DFT results

Fe6Rh5Ir (space group Immm, orthorhombic) / r2SCAN / cell volume per atom 13 Å³/atom
CuAmBr6 (space group C2/m, monoclinic) / r²SCAN+U+rVV10 / average Bader volume of Cu 12.0 Å3 / average Bader volume of Am 19.6 Å3 / average Bader volume of Br 34.8 Å3